Calculated properties

With scalar-relativistic r²SCAN, we obtain for an isolated pair of neutral B and Bi atoms (lowest electronic state found, the interaction energy over the bare nuclei's repulsion) (remark: not checked against measurements; lacks spin-orbit coupling, which matters here) a Coulomb screening function at an internuclear distance of 1.4 Å of 0.00202, a Coulomb screening function at an internuclear distance of 1.5 Å of 0.00113, a Coulomb screening function at an internuclear distance of 1.6 Å of 0.000493, a Coulomb screening function at an internuclear distance of 1.8 Å of -0.000266 and a Coulomb screening function at an internuclear distance of 2 Å of -0.000706.